Simulation summary

[r2SCAN+rVV10] α-PbO2-type TiO2 with 4 P for Ti and 1 Ti vacancy in 16 formula units, lowest arrangement found, stress-free, space group P1 (remark: not checked against measurements; the α-PbO2-type cell is partly reconstructed; the α-PbO2-type cell's phonons weren't tested): mean bond length of Ti = 1.915 Å, effective coordination number of Ti = 5, mean bond length of P = 1.539 Å, effective coordination number of P = 4